We ran r2SCAN on rhombohedral LiCoV4O8 [No. 160] and found that its mean atomic volume is 10 Å3/atom.

We ran r2SCAN on tetragonal LiLa4Zn3 [No. 139] and found that its mean atomic volume is 27 Å3/atom.